Relaxed structures from a DFT study of a free-standing (0001) film of 6 cation layers cut from hexagonal (P-3m1) La2O3; indexed on a 3.9 × 3.9 × 6.1 Å cell, 2×2 cell, bare, doped with 2 Sr for La and 1 O vacancy per 53 Å² cell

They can include metastable forms, forms that only their symmetry keeps from distorting, and reference structures, such as a clean host or a free molecule. Many lattices were held, and may come from another functional. Learned potentials proposed many of the starting structures, and made any amorphous part.

A film (22 La, 35 O and 2 Sr atoms), relaxed in r2SCAN+rVV10:
59
Lattice="7.8549 0 0 3.9274 6.8025 0 0 0 30.5" pbc="T T F"
O 1.976 1.129 7.032
O 5.908 1.129 7.033
O 3.942 4.529 7.007
O 7.87 4.526 7.03
La 3.943 2.267 7.63
La 7.871 2.262 7.636
La 5.902 5.659 7.629
La 9.839 5.659 7.63
O 1.99 3.403 9.134
O 5.894 3.405 9.134
O 3.942 6.781 9.136
O 7.869 6.795 9.146
La 1.981 1.125 10.616
La 5.902 1.126 10.616
La 3.942 4.53 10.627
La 7.869 4.534 10.616
O 3.942 2.261 11.281
O 7.87 2.262 11.261
O 5.906 5.663 11.284
O 9.833 5.664 11.282
O 1.977 1.129 13.053
O 5.906 1.129 13.053
O 3.942 4.53 13.078
O 7.869 4.529 13.054
La 3.942 2.254 13.718
La 7.871 2.262 13.709
La 5.913 5.667 13.722
La 9.827 5.667 13.718
O 0.011 0.017 15.214
O 1.961 3.387 15.224
O 5.922 3.383 15.215
O 7.872 6.799 15.183
La 1.97 1.133 16.713
La 5.915 1.135 16.688
La 3.941 4.53 16.69
La 7.868 4.521 16.713
O 3.955 2.241 17.35
O 5.916 5.67 17.345
O 9.82 5.686 17.35
O 7.858 2.255 17.389
O 3.908 4.511 19.06
O 5.931 1.145 19.2
O 1.957 1.183 19.165
O 7.904 4.485 19.165
La 3.952 2.272 19.783
La 7.868 2.261 19.818
La 5.893 5.657 19.831
La 9.846 5.668 19.783
O 2.099 3.467 21.333
O 5.764 3.6 21.298
O 4.045 6.578 21.296
O 7.791 6.753 21.283
Sr 1.981 1.273 22.657
La 3.777 4.436 22.737
Sr 7.994 4.462 22.656
La 5.867 1.107 22.855
O 7.759 2.2 23.262
O 3.981 2.306 23.492
O 9.89 5.678 23.493

A film (22 La, 35 O and 2 Sr atoms), relaxed in r2SCAN+rVV10:
59
Lattice="7.8549 0 0 3.9274 6.8025 0 0 0 30.7" pbc="T T F"
O 1.968 1.11 7.008
O 5.899 1.112 6.987
O 3.936 4.512 6.983
O 7.859 4.51 7.006
La 3.939 2.246 7.597
La 7.857 2.242 7.603
La 5.894 5.642 7.602
La 9.831 5.646 7.599
O 1.982 3.387 9.108
O 5.888 3.373 9.102
O 3.922 6.769 9.101
O 7.87 6.786 9.11
La 1.976 1.112 10.576
La 5.894 1.111 10.592
La 3.931 4.51 10.593
La 7.863 4.513 10.58
O 7.864 2.247 11.232
O 5.901 5.645 11.235
O 3.934 2.245 11.253
O 9.82 5.644 11.254
O 1.964 1.107 13.003
O 5.906 1.111 13.035
O 3.935 4.521 13.036
O 7.857 4.51 13.03
La 3.923 2.239 13.699
La 7.874 2.242 13.675
La 9.819 5.644 13.684
La 5.902 5.657 13.675
O 1.97 3.358 15.142
O 7.845 6.791 15.141
O 5.895 3.379 15.193
O 3.95 6.792 15.215
La 7.839 4.502 16.609
La 1.944 1.1 16.722
La 5.926 1.119 16.664
La 3.953 4.536 16.664
O 3.926 2.242 17.334
O 7.877 2.28 17.314
O 5.934 5.647 17.312
O 9.783 5.624 17.28
O 6.019 1.056 19.072
O 3.945 4.648 19.071
O 7.846 4.507 19.155
O 1.845 1.042 19.29
La 3.951 2.257 19.742
La 9.766 5.614 19.687
La 7.811 2.309 19.86
La 5.925 5.575 19.86
O 5.645 3.236 21.05
O 4.176 0.117 21.176
O 2.209 3.523 21.176
O 7.803 1.996 22.405
O 5.646 5.728 22.402
Sr 7.911 4.547 22.539
Sr 2.142 1.215 22.664
La 5.736 1.118 22.79
La 3.856 4.375 22.79
O 9.893 5.689 23.319
O 4.046 2.313 23.717

A film (22 La, 35 O and 2 Sr atoms), relaxed in r2SCAN+rVV10:
59
Lattice="7.8549 0 0 3.9274 6.8025 0 0 0 30.5" pbc="T T F"
O 1.968 1.141 7.003
O 5.898 1.139 7.018
O 3.932 4.542 7.008
O 7.861 4.54 7.016
La 3.931 2.274 7.615
La 7.864 2.272 7.61
La 5.896 5.676 7.615
La 9.826 5.673 7.621
O 0.013 0.002 9.118
O 3.926 0.009 9.12
O 1.975 3.403 9.117
O 5.89 3.412 9.127
La 1.964 1.142 10.598
La 5.901 1.145 10.598
La 3.937 4.539 10.61
La 7.857 4.534 10.599
O 3.932 2.28 11.262
O 7.862 2.272 11.26
O 5.89 5.672 11.264
O 9.832 5.67 11.251
O 1.982 1.132 13.03
O 5.882 1.137 13.02
O 7.855 4.554 13.021
O 3.939 4.537 13.105
La 3.932 2.245 13.689
La 7.863 2.271 13.743
La 5.92 5.689 13.69
La 9.803 5.686 13.681
O 7.833 0.033 15.16
O 5.932 3.385 15.168
O 9.786 3.416 15.16
O 7.882 6.795 15.276
La 3.941 4.534 16.391
La 1.977 1.133 16.846
La 5.889 1.138 16.769
La 7.857 4.546 16.768
O 7.855 2.275 17.347
O 3.937 2.433 17.384
O 5.759 5.589 17.383
O 9.98 5.583 17.445
O 5.941 1.123 19.12
O 7.895 4.508 19.119
O 1.907 1.173 19.198
La 7.84 2.284 19.817
Sr 3.949 2.223 19.877
Sr 5.946 5.682 19.876
La 9.749 5.715 19.865
O 2.14 3.617 21.224
O 3.835 6.55 21.226
O 5.786 3.469 21.286
O 7.977 6.738 21.297
La 2.033 1.099 22.696
La 5.875 1.1 22.795
La 3.937 4.536 22.777
La 7.88 4.575 22.795
O 7.913 2.239 23.154
O 3.916 2.199 23.396
O 5.95 5.721 23.398
O 9.796 5.688 23.497

A film (22 La, 35 O and 2 Sr atoms), relaxed in r2SCAN+rVV10:
59
Lattice="7.8549 0 0 3.9274 6.8025 0 0 0 30.8" pbc="T T F"
O 1.928 1.124 7.038
O 5.857 1.13 6.98
O 3.897 4.524 6.981
O 7.816 4.524 6.989
La 3.904 2.264 7.605
La 7.809 2.263 7.606
La 5.856 5.647 7.606
La 9.787 5.66 7.588
O 5.853 3.39 9.085
O 9.788 3.424 9.114
O 7.849 6.782 9.114
O 11.718 6.777 9.112
La 1.93 1.125 10.573
La 5.856 1.111 10.594
La 3.881 4.532 10.594
La 7.833 4.533 10.587
O 3.89 2.256 11.237
O 7.824 2.258 11.231
O 5.859 5.662 11.23
O 9.783 5.659 11.282
O 1.925 1.121 13.009
O 5.861 1.129 13.034
O 3.899 4.527 13.034
O 7.816 4.523 13.031
La 3.889 2.255 13.675
La 7.825 2.26 13.669
La 5.861 5.661 13.67
La 9.783 5.658 13.726
O 3.861 0.015 15.136
O 1.936 3.351 15.136
O 7.854 0.01 15.164
O 5.851 3.388 15.272
La 1.909 1.112 16.529
La 5.872 1.158 16.725
La 3.93 4.52 16.725
La 7.799 4.513 16.738
O 9.786 5.66 17.247
O 3.798 2.201 17.411
O 7.906 2.229 17.368
O 5.874 5.747 17.369
O 5.842 1.097 19.097
O 3.862 4.525 19.097
O 7.905 4.574 19.177
La 9.776 5.653 19.697
La 3.922 2.273 19.841
Sr 7.714 2.347 19.89
Sr 5.881 5.521 19.891
O 1.836 1.069 20.318
O 5.502 3.186 21.397
O 4.42 0.033 21.558
O 2.23 3.826 21.558
La 2.115 1.231 22.646
La 8.15 4.715 22.773
La 5.808 1.249 23.039
O 7.928 2.262 22.973
La 3.978 4.419 23.038
O 5.914 5.749 22.972
O 9.965 5.763 23.714
O 3.917 2.271 23.82

A film (22 La, 35 O and 2 Sr atoms), relaxed in r2SCAN+rVV10:
59
Lattice="7.8549 0 0 3.9274 6.8025 0 0 0 30.5" pbc="T T F"
O 1.974 1.119 7.01
O 5.901 1.119 7.01
O 7.865 4.525 7.034
O 3.938 4.525 7.05
La 3.938 2.246 7.629
La 7.866 2.25 7.617
La 5.905 5.663 7.638
La 9.827 5.663 7.638
O 0.009 0.009 9.132
O 3.937 0.002 9.122
O 1.968 3.372 9.146
O 5.907 3.372 9.146
La 1.965 1.132 10.617
La 5.91 1.131 10.617
La 3.937 4.517 10.619
La 7.865 4.506 10.616
O 3.938 2.262 11.281
O 7.865 2.253 11.297
O 5.894 5.653 11.262
O 9.837 5.653 11.262
O 7.865 4.533 13.036
O 1.988 1.12 13.051
O 5.887 1.12 13.051
O 3.937 4.515 13.101
La 3.938 2.23 13.704
La 5.921 5.668 13.694
La 9.81 5.668 13.694
La 7.865 2.252 13.776
O 5.928 3.41 15.174
O 9.801 3.41 15.175
O 3.938 6.787 15.167
O 7.865 6.762 15.315
La 3.938 4.511 16.385
La 7.865 4.522 16.775
La 1.98 1.119 16.851
La 5.894 1.119 16.851
O 7.865 2.258 17.293
O 3.938 2.429 17.407
O 5.728 5.552 17.479
O 10.002 5.551 17.479
O 7.865 4.588 19.115
O 1.988 1.066 19.19
O 5.886 1.065 19.189
Sr 3.938 2.229 19.889
Sr 7.865 2.277 19.851
La 5.969 5.683 19.875
La 9.762 5.682 19.875
O 3.937 6.459 21.241
O 2.143 3.609 21.294
O 5.731 3.609 21.293
O 7.865 6.658 21.293
La 2.007 1.09 22.752
La 5.867 1.09 22.752
La 3.937 4.528 22.822
La 7.865 4.566 22.839
O 7.865 2.219 23.187
O 3.938 2.162 23.388
O 5.953 5.725 23.49
O 9.777 5.725 23.49

A film (22 La, 35 O and 2 Sr atoms), relaxed in r2SCAN+rVV10:
59
Lattice="7.8549 0 0 3.9274 6.8025 0 0 0 30.5" pbc="T T F"
O 5.86 1.108 6.976
O 7.847 4.547 6.982
O 2.018 1.08 7.097
O 3.95 4.504 7.379
La 9.765 5.686 7.642
La 3.965 2.165 7.706
La 7.854 2.248 7.737
La 5.984 5.655 7.712
O 7.756 0.114 9.205
O 6.038 3.297 9.168
O 9.662 3.388 9.209
O 7.945 6.736 9.189
La 3.917 4.521 10.318
La 1.941 1.131 10.818
La 5.911 1.107 10.775
La 7.872 4.501 10.774
O 3.928 2.413 11.306
O 5.751 5.57 11.296
O 7.841 2.255 11.409
O 10.013 5.536 11.477
O 1.91 1.144 13.135
O 5.913 1.098 13.133
O 7.878 4.504 13.13
La 7.847 2.252 13.814
Sr 3.919 2.198 13.853
Sr 5.928 5.679 13.851
La 9.716 5.707 13.886
O 2.074 3.537 15.231
O 3.848 6.606 15.233
O 5.805 3.431 15.318
O 7.922 6.74 15.294
La 1.988 1.096 16.759
La 5.869 1.118 16.777
La 3.927 4.513 16.77
La 7.838 4.529 16.778
O 7.879 2.232 17.335
O 3.905 2.219 17.446
O 5.902 5.677 17.448
O 9.797 5.659 17.477
O 1.955 1.115 19.179
O 5.894 1.127 19.203
O 7.843 4.502 19.205
O 3.928 4.511 19.272
La 3.915 2.231 19.878
La 7.862 2.241 19.857
La 5.896 5.662 19.879
La 9.805 5.654 19.872
O 7.834 6.792 21.316
O 7.869 0.035 21.355
O 9.776 3.335 21.356
O 5.933 3.354 21.381
La 3.93 4.509 22.835
La 1.949 1.119 22.874
La 5.905 1.127 22.86
La 7.846 4.491 22.859
O 5.882 5.639 23.449
O 9.824 5.642 23.416
O 7.852 2.245 23.524
O 3.928 2.254 23.451

A film (22 La, 35 O and 2 Sr atoms), relaxed in r2SCAN+rVV10:
59
Lattice="7.8549 0 0 3.9274 6.8025 0 0 0 30.5" pbc="T T F"
O 5.906 1.131 6.985
O 3.916 4.57 6.976
O 1.89 1.105 7.099
O 7.816 4.526 7.389
La 9.859 5.706 7.647
La 7.802 2.188 7.715
La 3.911 2.273 7.741
La 5.78 5.678 7.709
O 4.001 0.14 9.212
O 5.722 3.328 9.172
O 2.11 3.415 9.21
O 11.681 6.753 9.191
La 7.846 4.547 10.322
La 5.852 1.133 10.778
La 1.972 1.153 10.822
La 3.895 4.527 10.779
O 7.838 2.435 11.301
O 6.019 5.593 11.31
O 3.924 2.282 11.414
O 9.608 5.563 11.479
O 5.852 1.126 13.134
O 1.999 1.173 13.138
O 3.886 4.53 13.137
La 3.919 2.28 13.818
Sr 7.845 2.228 13.853
Sr 5.836 5.709 13.856
La 9.904 5.736 13.89
O 9.684 3.569 15.235
O 7.918 6.634 15.233
O 5.954 3.455 15.323
O 11.696 6.774 15.298
La 1.913 1.127 16.766
La 5.891 1.151 16.782
La 7.836 4.546 16.773
La 3.924 4.558 16.782
O 3.879 2.26 17.34
O 7.854 2.253 17.453
O 5.86 5.708 17.451
O 9.823 5.692 17.48
O 1.947 1.146 19.188
O 5.865 1.162 19.21
O 3.92 4.531 19.208
O 7.835 4.546 19.271
La 3.897 2.272 19.863
La 7.843 2.269 19.885
La 5.867 5.691 19.884
La 9.814 5.687 19.876
O 7.847 0.016 21.326
O 3.892 0.066 21.361
O 1.985 3.373 21.36
O 5.839 3.395 21.383
La 7.829 4.544 22.844
La 1.959 1.154 22.879
La 5.858 1.158 22.865
La 3.912 4.53 22.865
O 9.792 5.677 23.43
O 3.911 2.281 23.524
O 7.835 2.287 23.456
O 5.878 5.675 23.459
